Computed values

1. bare β-Si3N4(0001), surface Si atom (bonded to 3 N, and to C of the adsorbate; 0.3 Å below the adsorbate-free surface's top heavy atom) beside reacted Pt(MeCp)Me3 (split into C9H15Pt (on N and Si) and H (on N)), coverage 0.67 per nm²: r²SCAN+rVV10 (remark: the surface is metastable, as it has a lower form; other products may be lower) d_min(Si–N) 1.67 Å, longest Si–N bond length 1.79 Å, r(Si_surf–C_ads) 1.88 Å